compound, space group, theory, remark, heat of formation [eV per atom]
monoclinic Ba3Sr2SnS6, "C2, No. 5", DFT-LDA, doubtful: it includes the strain energy of another functional's geometry, -1.9
rhombohedral In5N2PAs2, "R3m, No. 160", HSE06 hybrid DFT, -, 0.0
Mg4SnTe5, I4/mmm, optB86b-vdW, doubtful: it includes the strain energy of another functional's geometry, -0.7
tetragonal Na2Ag2Br3I, "P4/mmm, No. 123", DFT (PBEsol), -, -0.9